{"compound": "cubic Hf₄CN₃", "space_group": "Pm3̄m", "method": "r2SCAN", "reflectance difference between polarizations at 532 nm [points]": 0}